Simulation summary

orthorhombic Hg3Al6Ge2SiAs12 (I222); r²SCAN+rVV10; density: 5.40 g/cc; energy above the lowest-energy combination of other phases: 32 meV atom⁻¹; cohesive energy (E_coh): 3.40 eV per atom
tetragonal Sc4GeP2Se (P4/mmm); r²SCAN; density: 4.15 g/cc; energy above the lowest-energy combination of other phases: 55 meV atom⁻¹; cohesive energy (E_coh): 5.20 eV per atom; DOS(EF): 0.18 per eV per atom
spinel silver tungstate; r²SCAN; density: 7.54 g/cc; energy above the lowest-energy combination of other phases: 19 meV atom⁻¹; cohesive energy (E_coh): 4.96 eV per atom [expt.: Ag2WO4 (high-temperature, Pnn2): density = 7.88 g/cm³]
rhombohedral Sr15SiO16 (R3m); r²SCAN; density: 4.84 g/cc; energy above the lowest-energy combination of other phases: 107 meV atom⁻¹; cohesive energy (E_coh): 5.27 eV per atom
rhombohedral ordered ZnSe0.75S0.25 (R3m); r²SCAN; density: 5.02 g/cc; energy above the lowest-energy combination of other phases: 9 meV atom⁻¹; cohesive energy (E_coh): 2.93 eV per atom
monoclinic Lu2Ni2O7 (C2/m); r²SCAN+U; density: 6.38 g/cc; energy above the lowest-energy combination of other phases: 333 meV atom⁻¹
rhombohedral Ag3BiCu3O8 (R-3m); r²SCAN; density: 6.16 g/cc; energy above the lowest-energy combination of other phases: 92 meV atom⁻¹; cohesive energy (E_coh): 3.56 eV per atom; DOS(EF): 0.25 per eV per atom
trigonal Sr8Ni11Rh (P-3m1); r²SCAN+rVV10; density: 4.81 g/cc; energy above the lowest-energy combination of other phases: 8 meV atom⁻¹; cohesive energy (E_coh): 3.81 eV per atom; DOS(EF): 0.59 per eV per atom
orthorhombic BaZnOS (barium zinc oxysulfide) (Cmcm); r²SCAN; density: 5.27 g/cc; energy above the lowest-energy combination of other phases: -15 meV atom⁻¹
orthorhombic Ti20S21 (Pmm2); r²SCAN+D3; density: 4.47 g/cc; energy above the lowest-energy combination of other phases: 31 meV atom⁻¹; DOS(EF): 0.14 per eV per atom
Ag3Al5S9 (Cc); r²SCAN+rVV10; density: 3.48 g/cc; energy above the lowest-energy combination of other phases: 55 meV atom⁻¹; cohesive energy (E_coh): 4.24 eV per atom
Na3Ge3TaSi2O14 (P321); r²SCAN; density: 4.33 g/cc; energy above the lowest-energy combination of other phases: 43 meV atom⁻¹; cohesive energy (E_coh): 5.51 eV per atom
rhombohedral Sr2Zr7O16 (R-3); r²SCAN; density: 5.57 g/cc; energy above the lowest-energy combination of other phases: -5 meV atom⁻¹; cohesive energy (E_coh): 7.23 eV per atom
tetragonal Na4RhH4F (I4/m); r²SCAN; density: 2.56 g/cc; cohesive energy (E_coh): 2.67 eV per atom
monoclinic N2O4 (dinitrogen tetroxide) (P2_1/c); r²SCAN+rVV10; density: 2.09 g/cc; energy above the lowest-energy combination of other phases: -63 meV atom⁻¹; cohesive energy (E_coh): 3.73 eV per atom [expt.: N2O4 (solid, Im-3): density = 1.979 g/cm³ (78 K)]
monoclinic Sr3Ce2O6 (C2/m); r²SCAN; density: 5.31 g/cc; energy above the lowest-energy combination of other phases: 100 meV atom⁻¹; cohesive energy (E_coh): 5.95 eV per atom
triclinic Al23SnB8N32 (P1); r²SCAN; density: 3.38 g/cc; energy above the lowest-energy combination of other phases: 258 meV atom⁻¹; cohesive energy (E_coh): 5.77 eV per atom
hexagonal YGa3 (P6_3/mmc); r²SCAN; density: 6.44 g/cc; energy above the lowest-energy combination of other phases: 8 meV atom⁻¹; DOS(EF): 0.25 per eV per atom
rhombohedral TlAlO2 (R-3m); r²SCAN; density: 8.73 g/cc; energy above the lowest-energy combination of other phases: 229 meV atom⁻¹; cohesive energy (E_coh): 4.94 eV per atom; DOS(EF): 0.09 per eV per atom
HgP6ON10 (C2/m); r²SCAN+rVV10; density: 4.57 g/cc; energy above the lowest-energy combination of other phases: -6 meV atom⁻¹; cohesive energy (E_coh): 4.62 eV per atom
monoclinic MoRe7Al4 (Cm); r²SCAN; density: 14.55 g/cc; energy above the lowest-energy combination of other phases: 12 meV atom⁻¹; cohesive energy (E_coh): 6.36 eV per atom; DOS(EF): 0.44 per eV per atom
monoclinic LaYZr2S6 (P2_1/m); r²SCAN; density: 4.57 g/cc; energy above the lowest-energy combination of other phases: 56 meV atom⁻¹; cohesive energy (E_coh): 5.84 eV per atom; DOS(EF): 0.34 per eV per atom
orthorhombic Li2Nd2Si3 (Cmcm); r²SCAN; density: 4.60 g/cc; energy above the lowest-energy combination of other phases: -15 meV atom⁻¹; DOS(EF): 0.14 per eV per atom
cubic Y3Bi5O12 (I-43m); r²SCAN; density: 7.53 g/cc; energy above the lowest-energy combination of other phases: -26 meV atom⁻¹; cohesive energy (E_coh): 5.17 eV per atom